{"compound": "CH₃OH(a) → CH₃O(a) + H(a) on Ru(10-15) precovered with 2.2 trimethylenemethane/nm²", "system": "1.35 nm² cell, tmm: trimethylenemethane", "method": "rev-vdW-DF2", "remark": "this method missed its lab check on clean surfaces' barriers; the layer has a lower arrangement that the search missed; counts from the reactant's rearranged layer; the top may be too high, as its layer is in a higher form than the reactant's; the search may have missed a lower arrangement of the layer; any barrier to entering the layer is left out", "TS energy vs. gas-phase reactant [eV]": -0.33}
{"compound": "reaction Ti(N(CH3)2)3(Cp)* → Ti(N(CH3)2)3* + (Cp)* on Si-terminated C54-TiSi2(111) precovered with 8.8 Cl per nm²", "system": "1.82 nm² cell", "method": "r²SCAN+rVV10//rev-vdW-DF2", "remark": "the same calculation in rev-vdW-DF2 missed its lab check on clean surfaces' barriers; the surface itself rearranges; counts from the reactant's rearranged layer; may include a further rebuilding of the surface; a lower path may have been missed", "TS energy vs. gas-phase reactant [eV]": 0.95}